Calculated properties

When P2* → 2 P* on Si-terminated IrSi(011) (b < a < c setting) is calculated with rev-vdW-DF2, the P-P distance in the transition state (breaking bond) is 3.38 Å, the magnitude of the transition state's imaginary frequency (rigid slab) is 16 cm-1, the net Bader charge on the adsorbate in the transition state is -0.42 e and the zero-point correction to the forward barrier is -0.02 eV.
When P2* → 2 P* on the Si-terminated (110) surface of Mo3Si is calculated with rev-vdW-DF2, the P-P distance in the transition state (breaking bond) is 3.70 Å, the magnitude of the transition state's imaginary frequency (rigid slab) is 103 cm-1, the net Bader charge on the adsorbate in the transition state is -1.39 e and the zero-point correction to the forward barrier is -0.01 eV.